Calculated properties

oxygen vacancy with incorporated hydrogen near the interface between amorphous ZrO₂ and the amorphous Al₂O₃ beneath it, in the amorphous Al₂O₃, 0.9 Å away from interface 1 by r²SCAN (remark: one site in one model; includes a wider rearrangement of the stack; a lower structure may be missing; the passivant doesn't stay bonded at the defect; a nearby site is lower; a lower state of another sort isn't counted; its depth differs with its charge; not checked against measurements) -> binding energy of H relative to interstitial H at 4.7 Å into the amorphous Al₂O₃, positive for bound, EF at the a-ZrO₂ VBM -0.23 eV, binding energy relative to interstitial H 4.7 Å into amorphous Al₂O₃, bound positive, midgap Fermi level of amorphous ZrO₂ -0.23 eV